Calculated properties

When Mn$_3$Fe$_3$PtCo in P4mm is calculated with PET-OMat-S (machine-learned potential), the isotropic shear modulus μ (Hill approximation) is 76.95 GPa, the aggregate Young's modulus Y (VRH) is 183.1 GPa, the elastic tensor component C$_{11}$ is 144.2 GPa, the elastic tensor component C$_{12}$ is 67.52 GPa, the elastic tensor component C$_{13}$ is 74.17 GPa and the elastic tensor component C$_{33}$ is 169.5 GPa. We ran MACE-MPA-0 (machine-learned potential) on TiWAl$_6$ in C2/m and found that its isotropic shear modulus μ (Hill approximation) is 95.06 GPa, its aggregate Young's modulus Y (VRH) is 234.8 GPa, its Poisson's ratio (Hill) is 0.235, its v$_L$ (polycrystal) is 7.074 km s⁻¹, its transverse acoustic velocity v$_T$ in polycrystalline form is 4.163 km s⁻¹ and its θ$_D$ from elastic constants is 558.3 K. We ran MACE-MPA-0 (machine-learned potential) on LaEuNi$_2$O$_6$ in P4/mmm and found that its isotropic shear modulus μ (Hill approximation) is 89.65 GPa, its aggregate Young's modulus Y (VRH) is 226.2 GPa, its elastic tensor component C$_{11}$ is 276.1 GPa, its elastic tensor component C$_{12}$ is 99.41 GPa, its elastic tensor component C$_{13}$ is 101.5 GPa and its elastic tensor component C$_{33}$ is 268.2 GPa. We ran SevenNet-0 (machine-learned potential) on Ag5Pt5Sn2 in Pmmm and found that its isotropic shear modulus μ (Hill approximation) is 20.27 GPa, its aggregate Young's modulus Y (VRH) is 57.58 GPa, its Poisson's ratio (Hill) is 0.420, its v$_L$ (polycrystal) is 3.265 km s⁻¹, its transverse acoustic velocity v$_T$ in polycrystalline form is 1.212 km s⁻¹ and its θ$_D$ from elastic constants is 157.6 K. We ran MACE-MPA-0 (machine-learned potential) on Hf$_2$FeIr$_2$CoGa$_2$ in P$\bar{4}$m2 and found that its isotropic shear modulus μ (Hill approximation) is 68.21 GPa, its aggregate Young's modulus Y (VRH) is 183.3 GPa, its elastic tensor component C$_{11}$ is 311.3 GPa, its elastic tensor component C$_{12}$ is 103.4 GPa, its elastic tensor component C$_{13}$ is 171.8 GPa and its elastic tensor component C$_{33}$ is 242.0 GPa. We ran MACE-MPA-0 (machine-learned potential) on Co$_2$NiCu$_3$ in P3m1 and found that its isotropic shear modulus μ (Hill approximation) is 60.92 GPa, its aggregate Young's modulus Y (VRH) is 162.0 GPa, its elastic tensor component C$_{11}$ is 262.9 GPa, its elastic tensor component C$_{12}$ is 147.8 GPa, its elastic tensor component C$_{13}$ is 80.92 GPa and its elastic tensor component C$_{33}$ is 284.7 GPa. When ordered Cs$_{0.5}$K$_{2.5}$As in P3m1 (on the lattice of CsK5P2) is calculated with PET-OMAD-S (machine-learned potential), the isotropic shear modulus μ (Hill approximation) is 8.21 GPa, the aggregate Young's modulus Y (VRH) is 21.19 GPa, the elastic tensor component C$_{11}$ is 29.50 GPa, the elastic tensor component C$_{12}$ is 13.89 GPa, the elastic tensor component C$_{13}$ is 7.40 GPa and the elastic tensor component C$_{33}$ is 35.19 GPa. When FeCo$_4$Ni$_8$ in C2/m is calculated with SevenNet-l3i5 (machine-learned potential), the isotropic shear modulus μ (Hill approximation) is 97.89 GPa, the aggregate Young's modulus Y (VRH) is 255.6 GPa, the Poisson's ratio (Hill) is 0.305, the v$_L$ (polycrystal) is 6.229 km s⁻¹, the transverse acoustic velocity v$_T$ in polycrystalline form is 3.297 km s⁻¹ and the θ$_D$ from elastic constants is 496.4 K. We ran PET-OMat-S (machine-learned potential) on Ga$_4$Al$_3$Sb$_4$As$_3$ in Imm2 and found that its isotropic shear modulus μ (Hill approximation) is 31.35 GPa, its aggregate Young's modulus Y (VRH) is 78.02 GPa, its Poisson's ratio (Hill) is 0.244, its Vickers hardness predicted by an empirical model is 4.733 GPa, its v$_L$ (polycrystal) is 4.467 km s⁻¹ and its transverse acoustic velocity v$_T$ in polycrystalline form is 2.598 km s⁻¹. When Pd$_7$Pb in Fm$\bar{3}$m is calculated with PET-OMat-S (machine-learned potential), the isotropic shear modulus μ (Hill approximation) is 33.24 GPa, the aggregate Young's modulus Y (VRH) is 92.51 GPa, the elastic tensor component C$_{11}$ is 162.2 GPa, the elastic tensor component C$_{12}$ is 132.0 GPa, the elastic tensor component C$_{44}$ is 56.05 GPa and the Poisson's ratio (Hill) is 0.392. When TiPtSn in P63/mmc is calculated with PET-MAD-S 1.6 (machine-learned potential), the isotropic shear modulus μ (Hill approximation) is 47.27 GPa, the aggregate Young's modulus Y (VRH) is 128.5 GPa, the elastic tensor component C$_{11}$ is 241.5 GPa, the elastic tensor component C$_{12}$ is 174.3 GPa, the elastic tensor component C$_{13}$ is 92.93 GPa and the elastic tensor component C$_{33}$ is 200.7 GPa. We ran SevenNet-l3i5 (machine-learned potential) on HfAgSi$_2$ in P4/nmm and found that its isotropic shear modulus μ (Hill approximation) is 44.65 GPa, its aggregate Young's modulus Y (VRH) is 119.3 GPa, its elastic tensor component C$_{11}$ is 181.4 GPa, its elastic tensor component C$_{12}$ is 142.3 GPa, its elastic tensor component C$_{13}$ is 78.18 GPa and its elastic tensor component C$_{33}$ is 158.0 GPa. We ran SevenNet-l3i5 (machine-learned potential) on Zn6Se4TeS in C222 and found that its isotropic shear modulus μ (Hill approximation) is 20.91 GPa, its aggregate Young's modulus Y (VRH) is 55.92 GPa, its Poisson's ratio (Hill) is 0.337, its v$_L$ (polycrystal) is 4.121 km s⁻¹, its transverse acoustic velocity v$_T$ in polycrystalline form is 2.043 km s⁻¹ and its θ$_D$ from elastic constants is 236.8 K. We ran r²SCAN on Ba4Au2BiP in Pmmm and found that its isotropic shear modulus μ (Hill approximation) is 20.30 GPa, its aggregate Young's modulus Y (VRH) is 51.42 GPa, its Poisson's ratio (Hill) is 0.266, its v$_L$ (polycrystal) is 2.939 km s⁻¹ and its transverse acoustic velocity v$_T$ in polycrystalline form is 1.658 km s⁻¹. We ran MACE-MPA-0 (machine-learned potential) on AgSmLa2 in I4/mmm (remark: not the ground state) and found that its isotropic shear modulus μ (Hill approximation) is 19.87 GPa, its aggregate Young's modulus Y (VRH) is 50.62 GPa, its elastic tensor component C$_{11}$ is 63.92 GPa, its elastic tensor component C$_{12}$ is 24.87 GPa, its elastic tensor component C$_{13}$ is 27.71 GPa and its elastic tensor component C$_{33}$ is 48.84 GPa. When Cs$_3$WO$_8$ in I$\bar{4}$2m is calculated with PET-OMat-S (machine-learned potential), the isotropic shear modulus μ (Hill approximation) is 10.55 GPa, the aggregate Young's modulus Y (VRH) is 27.50 GPa, the elastic tensor component C$_{11}$ is 54.72 GPa, the elastic tensor component C$_{12}$ is 14.61 GPa, the elastic tensor component C$_{13}$ is 13.11 GPa and the elastic tensor component C$_{33}$ is 28.85 GPa.